Calculated properties

compound & symmetry & system & method & work function φ [eV] \\
\hline
MgNiAl3 & P4/mmm & (105) surface, no spin & r2SCAN meta-GGA & 4.2 \\
tetragonal PZr$_3$ & P4$_2$/n & (211) surface plane & r2SCAN meta-GGA & 3.8 \\
trigonal BaSi2 & P-3m1 & (11-22) surface & r2SCAN meta-GGA & 3.0 \\
rhombohedral Mo$_6$Nb & R-3m & (20-25) surface plane & r2SCAN meta-GGA & 3.9 \\
ScRhGe & Pnma & (101) surface & r2SCAN meta-GGA & 3.5 \\
TaZn2 & P63/mmc & (11-20) surface & r2SCAN meta-GGA & 4.6 \\
hexagonal MgOSc$_2$ & P6$_3$/mmc & (10-13) surface plane & r2SCAN meta-GGA & 3.5 \\
trigonal CHf$_6$N$_2$ & P-31m & (10-12) surface plane & r2SCAN meta-GGA & 3.3 \\